GaIn₃PAs₃ in R3m, No. 160 by BLYP → average volume per atom 29.4 Å3/atom